Computed values

HfTiF6 [Fm-3m]; OFR2; electronic density of states near the Fermi level (within about 0.4 eV) 0.452 states/eV per atom; spin polarization around the Fermi energy 99.88 %; largest local magnetic moment (spin contribution) 1.573 μB
BaLaTi2O6 [P4/mmm], neutral O-site vacancy (VO) (site 2 of 3), 30-atom cell; HSE06; electronic density of states near the Fermi level (within about 0.4 eV) 0.271 states/eV per atom
Ag2Cu3Al2 [P3m1], Pd substitutional on Ag (PdAg) (next to 9 Ag and 3 Al), 25% Pd; r²SCAN; electronic density of states near the Fermi level (within about 0.4 eV) 0.259 states/eV per atom
ordered Sn0.25Ge0.3125Si0.4375 [Cm], neutral Ge-on-Si antisite (GeSi) (site 3 of 7), 32-atom cell; r²SCAN; electronic density of states near the Fermi level (within about 0.4 eV) 0.052 states/eV per atom
L10 AuCu [P4/mmm], Ti substituting for Cu, 1 in 16; HSE06; electronic density of states near the Fermi level (within about 0.4 eV) 0.260 states/eV per atom
TaMn3 [P3m1]; SOGGA (remark: not the ground state); electronic density of states near the Fermi level (within about 0.4 eV) 1.477 states/eV per atom; spin polarization around the Fermi energy 1.98 %; largest local magnetic moment (spin contribution) 3.200 μB
Ti3TaC [C2/m], N substitutional on C (NC), 1 in 6; vdW-DF2; electronic density of states near the Fermi level (within about 0.4 eV) 1.009 states/eV per atom
ZrNbCAs [P-3m1]; r²SCAN; electronic density of states near the Fermi level (within about 0.4 eV) 0.220 states/eV per atom
Zn2Pt16Si9 [P1], close pair; PBEsol; electronic density of states near the Fermi level (within about 0.4 eV) 0.226 states/eV per atom
FePd5Sb [P4/mmm], Os substituting for Fe, 1 in 4; PBEsol; electronic density of states near the Fermi level (within about 0.4 eV) 0.676 states/eV per atom; spin polarization around the Fermi energy -13.51 %; largest local magnetic moment (spin contribution) 3.418 μB
TaGe2 [P3_212], Si substitutional on Ge (SiGe), 1 in 18; BLYP; electronic density of states near the Fermi level (within about 0.4 eV) 0.319 states/eV per atom
La2Pt5Zn5 [Pmmm]; HSE06; electronic density of states near the Fermi level (within about 0.4 eV) 0.365 states/eV per atom
TaMo5Pt10 [Immm]; r²SCAN; electronic density of states near the Fermi level (within about 0.4 eV) 1.009 states/eV per atom; enthalpy of mixing ΔH_mix from the Cmmm end members Mo3Pt5 and Ta3Pt5 27.76 meV per atom
Ag2Cu2Al [P3m1]; PBEsol; electronic density of states near the Fermi level (within about 0.4 eV) 0.274 states/eV per atom
TaV2 Laves phase [Fd-3m]; vdW-DF-cx; electronic density of states near the Fermi level (within about 0.4 eV) 1.361 states/eV per atom
Pt5Ni3Si8 [Pm], Ru substitutional on Ni (RuNi) (site 1 of 3), 1 in 6; vdW-DF-C09; electronic density of states near the Fermi level (within about 0.4 eV) 0.248 states/eV per atom